Calculated properties

With r2SCAN meta-GGA, we obtain for trigonal strontium closo-dodecaborate [P31c, no. 159] an electron Frohlich coupling of 2.85, an electron polaron binding of 65 meV, an electron polaron mass of 1.3 m_e and a mean longitudinal polar phonon of 22 meV.